DFT-PBEsol run on TiW2Mn (P4/nmm), (100) face, 6.5 Å thick film (remark: doubtful) finished: work function = 4.75 eV